crystal & symmetry & system & method & remark & emission width at 0 K (hole capture at charge -1) [eV] \\
\hline
monoclinic HfO2 & P21/c & interstitial Ru, net spin 0 μB at charge 0 and 1 μB at charge -1, in a metastable form at charge 0 & DD-r2SCAN & a lower electronic state was found; one charge is never the lowest (negative U); the host also self-traps holes; such values missed their lab check & 0.49 \\